{"formula": "ScAu2Zn", "sg": "Fm-3m", "case": "(110) surface, 4.6 Å slab", "xc": "PBEsol", "work function [eV]": 4.2}
{"formula": "WCo2Ni", "sg": "I-4m2", "case": "(100) surface, 3.5 Å slab", "xc": "PBEsol", "remark": "doubtful: this method may have relaxed the cell to another structure than the given one", "net moment [μB/atom]": 0.4}
{"formula": "TiMoCu", "sg": "P4/nmm", "case": "neutral Ti-on-Cu antisite, 24-atom cell", "xc": "vdW-DF3-opt1", "density of states within about 0.4 eV of the Fermi level [states/eV per atom]": 0.804}
{"formula": "GdPdIn", "sg": "P31m", "xc": "TASK", "density of states within about 0.4 eV of the Fermi level [states/eV per atom]": 0.469, "spin polarisation near the Fermi level [%]": -4.31, "largest spin moment on one atom [μB]": 6.906}
{"formula": "HfSnSe2Te2", "sg": "P-3m1", "case": "neutral Te-on-Sn antisite, 24-atom host supercell", "xc": "HSE06+D3(BJ)", "density of states within about 0.4 eV of the Fermi level [states/eV per atom]": 0.109}
{"formula": "Na2SnF6", "sg": "P-31m", "xc": "HSE06", "computed widest gap near the Fermi level [eV]": 7.729, "computed gap between filled and empty levels [eV]": 7.729}
{"formula": "Co5Si3", "sg": "P63/mcm", "xc": "OFR2", "density of states within about 0.4 eV of the Fermi level [states/eV per atom]": 0.838, "spin polarisation near the Fermi level [%]": -55.97, "largest spin moment on one atom [μB]": 0.928}
{"formula": "La4PoTe3", "sg": "Pm-3m", "xc": "r²SCAN", "density [g/cm³]": 6.833, "mean distance to the nearest neighbour [Å]": 3.266, "lattice constant a [Å]": 6.533, "mean distance from Po to its 6 nearest neighbours [Å]": 3.266, "mean distance from Te to its 6 nearest neighbours [Å]": 3.266}
{"formula": "CaMgO4", "sg": "P21/c", "xc": "r²SCAN", "hole mass (harmonic mean over directions) [m_e]": 1.988, "energy of mixing from MgO2 and CaO2 in the Pa-3 structure [meV/atom]": 22.55}
{"formula": "Cu5CoPt2Ni6", "sg": "Cm", "xc": "PBEsol", "net moment [μB/atom]": 0.4}
{"formula": "Hf3Zr3CN5", "sg": "Pmm2", "case": "As atom occupying a N lattice site (site 3 of 5), substitution level 1/10", "xc": "WC", "remark": "doubtful: it includes the strain energy of another functional's geometry", "substitution energy [eV]": 5.1}
{"formula": "Cu2GeSSe2", "sg": "Imm2", "xc": "PET-MAD-S 1.6 (machine-learned potential)", "energy of formation [eV/atom]": -0.3}
{"formula": "HfV6Ga6", "sg": "Immm", "xc": "rev-vdW-DF2", "density of states within about 0.4 eV of the Fermi level [states/eV per atom]": 0.854}
{"formula": "La2PdCuGe2", "sg": "P-6m2", "xc": "WC", "density of states within about 0.4 eV of the Fermi level [states/eV per atom]": 0.689}
{"formula": "Y2MnS4", "sg": "I41/amd", "case": "Zr substituting for Y, 1 in 8", "xc": "BLYP", "remark": "doubtful: the moment doesn't fit the electron count, so bands are partly filled on this k-mesh", "computed widest gap near the Fermi level [eV]": 0.848, "computed gap between filled and empty levels [eV]": 0.000}
{"formula": "CaMn7O12", "sg": "Im-3", "case": "neutral O vacancy, 40-atom host supercell", "xc": "HSE06", "remark": "not the ground state", "density of states within about 0.4 eV of the Fermi level [states/eV per atom]": 0.065, "spin polarisation near the Fermi level [%]": 99.76, "net spin moment of the cell [μB]": 56, "largest spin moment on one atom [μB]": 4.060}